aqueous cleavage of the Hf-O bond of Hf(OH)3-OTi(OH)3 (a cluster model of doped or mixed HfO2) by H2O2 (keeping its O-O bond), 3 further explicit waters, etchant at 1 mol/L, an alternative to the lowest path found, a path on which the metal first binds the new group; r2SCAN-D4/SMD//B3LYP-D4 (remark: this method missed its lab check; the metal has fewer neighbors than in many solids, so may react far more easily than its film; the metal may hold too few waters; ωB97M-V's barriers on metals are below measured ones; forms with a further bridge, which can be much lower, were left out); ΔG‡(25 °C, largest rise from reactants or any earlier minimum): 76.3 kJ/mol
the aqueous cleavage of the Si-O bond of Si(OH)3-OSiH3 (a cluster model of SiO2) by water (helped by HF), 3 further explicit waters, etchant at 1 mol/L, associative path; PBE0-D3(BJ)/SMD//B3LYP-D4 (remark: this method missed its lab check); ΔG‡(25 °C, largest rise from reactants or any earlier minimum): 84.0 kJ/mol; log10 k (Eyring, per bond, k in s⁻¹, 25 °C, 1 M etchant): -1.9
aqueous Si-O scission with HF as the etching species (SiF3-OSiF3 cluster for SiO2), 3 further explicit waters, etchant at 1 mol/L, associative path; ωB97M-V/SMD//B3LYP-D4 (remark: this method missed its lab check); ΔG‡(25 °C, largest rise from reactants or any earlier minimum): 22.7 kJ/mol; log10 k (Eyring, per bond, k in s⁻¹, 25 °C, 1 M etchant): 8.8; log_10 of the per-bond second-order Eyring rate constant (M⁻¹ s⁻¹) at 25 °C in the dilute limit: 8.8
the aqueous cleavage of the In-As bond of InCl2(H2O)-AsH2 (a cluster model of InAs) by water, 3 further explicit waters, in pure water, hydrolysis; LC-ωPBE-D3(BJ)/SMD//B3LYP-D4 (remark: this method missed its lab check; the metal has fewer neighbors than in many solids, so may react far more easily than its film; the metal may hold too few waters; ωB97M-V's barriers on metals are below measured ones); ΔG‡(25 °C, largest rise from reactants or any earlier minimum): 69.8 kJ/mol; log10(k_Eyring/s⁻¹) per bond at 25 °C in pure water: 0.6
Ge–H bond rupture by H2O attack on the Ge model cluster GeH2(GeH3)–H in liquid water, 3 further explicit waters, in pure water, direct path with no adduct; ωB97M-V/SMD//B3LYP-D4 (remark: this method missed its lab check; ωB97M-V's barriers for Ge and SiGe are far above those from measured etch rates); ΔG‡(25 °C, largest rise from reactants or any earlier minimum): 189.3 kJ/mol; log10(k_Eyring/s⁻¹) per bond at 25 °C in pure water: -20.4
Ga(OH)2(H2O)-OGa(OH)2(H2O) + NH2OH(aq) (Ga–O cleavage, attack via the etchant's O, Ga2O3 cluster model), 3 further explicit waters, etchant at 1 mol/L, an alternative to the lowest path found, a path on which the metal first binds the new group; ωB97M-V/SMD//B3LYP-D4 (remark: this method missed its lab check; the metal has fewer neighbors than in many solids, so may react far more easily than its film; the metal may hold too few waters; ωB97M-V's barriers on metals are below measured ones; forms with a further bridge, which can be much lower, were left out); ΔG‡(25 °C, largest rise from reactants or any earlier minimum): 42.2 kJ/mol
aqueous cleavage of the Si-Si bond of SiF-Si across the dimer of a nine-atom cage cut from Si(100) and capped with H (a cluster model of silicon) by F⁻, 3 further explicit waters, etchant at 1 mol/L, an alternative to the lowest path found, associative path; r2SCAN-D4/SMD//B3LYP-D4 (remark: this method missed its lab check; rough, as a constrained structure stands in for a saddle); ΔG‡(25 °C, largest rise from reactants or any earlier minimum): 35.7 kJ/mol
aqueous oxidation of the Ge-Si bond of GeH-Si at a corner of a ten-atom cage cut from silicon and capped with H, as on a (111) face, with Si elsewhere (a cluster model of SiGe) by H2O2, 3 further explicit waters, etchant at 1 mol/L, multistep oxidation; LC-ωPBE-D3(BJ)/SMD//B3LYP-D4 (remark: this method missed its lab check; ωB97M-V's barriers for Ge and SiGe are far above those from measured etch rates); ΔG‡(25 °C, largest rise from reactants or any earlier minimum): 146.4 kJ/mol; log10 k (Eyring, per bond, k in s⁻¹, 25 °C, 1 M etchant): -12.9
aqueous Si–Cl bond cleavage in SiCl3-Cl by H2O with the assistance of HF, 3 further explicit waters, etchant at 1 mol/L, associative path; ωB97M-V/C-PCM//B3LYP-D4 (remark: this method missed its lab check); ΔG‡(25 °C, largest rise from reactants or any earlier minimum): 63.4 kJ/mol; log10 k (Eyring, per bond, k in s⁻¹, 25 °C, 1 M etchant): 1.7
acidic hydrolysis of Si(OH)2F-F with H3O⁺ in aqueous solution (Si–F bond scission), 3 further explicit waters, etchant at 1 mol/L, an alternative to the lowest path found, associative path; ωB97M-V/SMD//B3LYP-D4 (remark: this method missed its lab check; probably too high, as the hydronium must stay beside the bond); ΔG‡(25 °C, largest rise from reactants or any earlier minimum): 90.9 kJ/mol
the aqueous cleavage of the Si-N bond of SiF3-N(SiH3)2 (a cluster model of silicon nitride) by H3PO4, 3 further explicit waters, etchant at 1 mol/L, associative path; r2SCAN-D4/SMD//B3LYP-D4 (remark: this method missed its lab check; ωB97M-V's Si-N barriers are far below those from measured etch rates); ΔG‡(25 °C, largest rise from reactants or any earlier minimum): 32.6 kJ/mol; log10 k (Eyring, per bond, k in s⁻¹, 25 °C, 1 M etchant): 7.1
Si(CH3)(OH)2–OSi(OH)3 + H3O⁺(aq) (Si–O acid hydrolysis, low-k OSG cluster model), 3 further explicit waters, etchant at 1 mol/L, associative path; ωB97M-V/C-PCM//B3LYP-D4 (remark: this method missed its lab check; probably too high, as the hydronium must stay beside the bond); ΔG‡(25 °C, largest rise from reactants or any earlier minimum): 98.8 kJ/mol; log10 k (Eyring, per bond, k in s⁻¹, 25 °C, 1 M etchant): -4.5
aqueous reaction in which H2O2 oxidizes Si(OH)3-H at its Si–H bond, 3 further explicit waters, etchant at 1 mol/L, an alternative to the lowest path found, multistep oxidation; ωB97M-V/SMD//B3LYP-D4 (remark: this method missed its lab check; probably too high, as this functional overestimates saddles with a long O-O bond); ΔG‡(25 °C, largest rise from reactants or any earlier minimum): 134.5 kJ/mol
the aqueous cleavage of the Ge-O bond of Ge(OH)3-OGe(OH)3 (a cluster model of GeO2) by NH2OH (by its O), 3 further explicit waters, etchant at 1 mol/L, an alternative to the lowest path found, associative path; ωB97M-V/SMD//B3LYP-D4 (remark: this method missed its lab check); ΔG‡(25 °C, largest rise from reactants or any earlier minimum): 59.1 kJ/mol
aqueous oxidation of the Ge-Si bond of Ge(SiH3)(OH)2-SiH3 (a cluster model of SiGe) by peracetic acid with HF, 3 further explicit waters, etchant at 1 mol/L, its parts already together, an alternative to the lowest path found, multistep oxidation; ωB97M-V/SMD//B3LYP-D4 (remark: this method missed its lab check; ωB97M-V's barriers for Ge and SiGe are far above those from measured etch rates); ΔG‡(25 °C, largest rise from reactants or any earlier minimum): 86.4 kJ/mol
the aqueous cleavage of the Si-O bond of SiF-O at a corner of the cage Si4O6, whose other corners bear H (a cluster model of SiO2) by HF2⁻, 3 further explicit waters, etchant at 1 mol/L, a second alternative to the lowest path found, associative path; ωB97M-V/SMD//B3LYP-D4 (remark: this method missed its lab check); ΔG‡(25 °C, largest rise from reactants or any earlier minimum): 33.2 kJ/mol